1. orthorhombic NiSi (nickel monosilicide) (#62), Bi$_{\mathrm{Si}}$ defect: RPBE on r2SCAN geometries (remark: not checked against measurements) dissolution energy of Bi with elemental bulk Bi and Si as reference states 2.77 eV
2. zinc blende gallium(III) phosphide (#216), Pd$_{\mathrm{Ga}}$ defect, charge 0, spin 3/2, about Td symmetry, nucleus: Ga with 4 P at 2.36 to 2.37 Å, 3.84 Å from the atom with the most spin, mean of 12 alike: r2SCAN on HSE06 geometries (remark: the ground state is unsure) Voronoi atomic spin population ρ 0.019 electrons
3. TiN(100) (clean surface), surface Ti atom (bonded to 5 N, and to C of the adsorbate; level with the adsorbate-free surface's top heavy atom) beside the adsorbed product of the step CoCp(CO)2 → Co(C5H5)(CO)* + CO*, surface coverage 0.86 nm⁻²: r2SCAN ΔSCF on r2SCAN+rVV10 geometries (remark: its lab check passed, but had no case like this; the product may have lower forms) titanium 2p3/2 core-electron binding energy shift (ΔCEBE) from the same level in the substrate -0.05 eV, Ti 2p3/2 BE shift from the substrate line (initial-state part only) -0.04 eV, Ti 2p3/2 core-level shift from the substrate line (final-state part only) -0.01 eV
4. reaction Co(CO)$_{3}$(NO)* → Co(CO)$_{3}$* + NO* on Al/Co-terminated CoAl(110) precovered with 4.4 CH$_{3}$ per nm², 0.91 nm² surface supercell: harmonic transition-state theory on optB88-vdW//rev-vdW-DF2 (remark: the same calculation in rev-vdW-DF2 missed its lab check on clean surfaces' barriers; the barrier may be too high, as the path starts above the reactants' lowest state; the saddle has no imaginary mode on a rigid slab; the layer rearranges into a higher form than its reference, and a lower one may exist; may be too fast, as any rise to the separated fragments isn't counted) log10 of the unblocked reaction probability per gas-surface encounter at 300 °C (no blocking by the layer) 0.0
5. substitutional fluorine impurity (F_O) in an amorphous oxide of Ga and Zn in the atomic ratio 5:1, O site originally coordinated by three Ga atoms at 1.86, 1.86 and 1.95 Å: HISS (remark: a learned potential made the glass; not checked against measurements; one site in one model; one of its charges may have a lower form) (+/-) CTL below the CBM 0.65 eV
6. subsurface interstitial O under the Si-terminated hexagonal MoSi2(10-11) surface, the most weakly bound atom of an adsorbed layer of 9.8 O atoms/nm² (7 per cell), with the others left on the surface, most stable site 2.15 to 4.3 Å deep: RPBE on rescaled rev-vdW-DF2 geometries (remark: the same calculation in rev-vdW-DF2 missed its lab check on pure metals; the layer reconstructs the surface, and other reconstructions may be lower) ΔE relative to on-surface O 3.57 eV
7. cluster of 2 Zn atoms on the clean rutile TiO$_{2}$(110) surface, prior to any reaction with the substrate: r2SCAN+rVV10 (remark: this method missed its lab check; depends on the slab's thickness) energy of the heaped or upright form relative to the flat-lying form 0.64 eV
8. SiC (P63mc), interstitial Li at the C core of the Frank partial of vacancy type, 4H polytype, Burgers vector 1/4[0001], line along ⟨11-20⟩, fault plane (0001), lowest core structure found, one defect per 12.3 Å of line: dielectric-dependent r2SCAN hybrid on r2SCAN geometries (remark: the same calculation in r2SCAN missed its lab check in Si) dislocation binding energy with the Fermi level at the middle of the band gap, positive if attractive, defect charge +1 in the bulk and 0 at the dislocation core 1.69 eV
9. α-cristobalite SiO$_{2}$(101) surface with 4.9 F atoms per nm², N atom (bonded to 2 C and Hf; one of 3 alike) of intact adsorbed Hf(NEtMe)4, surface coverage 0.61 nm⁻²: r2SCAN ΔSCF on r2SCAN+rVV10 geometries (remark: not checked against measurements) XPS chemical shift of N 1s referenced to N bonded to 2 C and one Hf in TEMAHf vapor 0.61 eV, N 1s BE shift due to initial-state effects, relative to N coordinated by 2 C and Hf in gas-phase TEMAH 1.15 eV, relaxation contribution to the N 1s chemical shift, referenced to N bonded to 2 C and one Hf in the free Hf(NEtMe)4 molecule -0.54 eV
10. monoclinic zirconium oxide, nearest-neighbor La$_{\mathrm{Zr}}$–Si$_{\mathrm{Zr}}$ pair, charge -1, C1 symmetry, local vibrational mode: the 3rd highest of 3: RPBE at r2SCAN's lattice (remark: its lab check passed, but had no case like this; may lie within the host's longitudinal optical band) harmonic wavenumber ν̃ 807 cm^-1
11. alpha-Al2O3 (R-3c), interstitial Ni, net spin 2 μB at charge +2 and 1 μB at charge +1: r2SCAN (remark: such values missed their lab check) structural relaxation energy of the q = +2 state from the atomic positions of the q = +1 state 1.51 eV, Huang–Rhys factor on the q = +2 potential energy surface, starting from the q = +1 structure 20, effective phonon frequency ħΩ for charge state +2 in the +2/+1 configuration coordinate diagram 67 meV, structural relaxation energy of the q = +1 state from the atomic positions of the q = +2 state 1.47 eV, Huang–Rhys factor on the q = +1 potential energy surface, starting from the q = +2 structure 20, effective phonon frequency ħΩ for charge state +1 in the +2/+1 configuration coordinate diagram 65 meV
12. gas-phase reaction Ni(CO)3(PH3) → Ni(CO)2(PH3) + CO: a collision-limit estimate on r2SCAN-D4//PBE0-D3(BJ) (remark: not checked against measurements) log10 of the upper-bound first-order rate constant (s⁻¹) in the high-pressure limit at 200 °C 1.9
13. one O atom on free-standing monolayer 1H-WSe2 with one Se vacancy in the upper face, at the transition state for passing through: HSE06-D3(BJ) on r2SCAN+rVV10 geometries (remark: the highest hop lies on one face, not in the crossing) calculated Γ-point energy gap E$_{g}$ in a supercell with 80 sheet atoms 1.49 eV
14. amorphous 3:2:1 indium-gallium-zinc oxide, Zn atom (bonded to 5 O; 3.89 Å from the defect) at an O vacancy (charge 0; the missing O was bonded to 1 In, 1 Ga and 1 Zn; nearest metals Zn at 2.1 Å, In at 2.3 Å, Ga at 2.5 Å, Ga at 2.6 Å and Zn at 3.2 Å): LAK on r2SCAN geometries (remark: such values missed their lab check; a learned potential made the glass) ⁶⁷Zn quadrupole coupling constant (C_Q) -18.9 MHz
15. amorphous 4:1:1 indium-gallium-zinc oxide, O atom (bonded to 2 In, 1 Ga and 1 Zn; 2.79 Å from the defect) at interstitial H (charge -1; as H on metal; nearest metals In at 1.8 Å, Zn at 2.0 Å, In at 2.6 Å, Ga at 3.0 Å and Ga at 3.2 Å): LAK on r2SCAN geometries (remark: such values missed their lab check; a learned potential made the glass; usually not the lowest form at this charge) ¹⁷O quadrupolar coupling constant C_Q -1.64 MHz
16. antipolar HfO$_{2}$ (Pbca) with La at 6.25% of cation sites and 1.56% of O sites left vacant for charge compensation, dopants filling neighbouring cation planes sequentially, planes normal to b of the polar phase, relaxed lattice, Hf$_{30}$La$_{2}$O$_{63}$ simulation cell: r2SCAN (remark: not checked against measurements) smallest pseudocubic lattice constant 5.039 Å, intermediate edge length of the pseudocubic cell 5.107 Å, longest pseudocubic axis 5.264 Å